Simulation summary

C1 Ge5 Pb2 Si4 (P3m1) was studied in DFT-PBE, where its mean atomic volume equals 22.5 Å³/atom.
Within DFT-r2SCAN, Cd1 Te3 Zn2 (P63mc) is found to have a calculated direct band gap of 1.372 eV.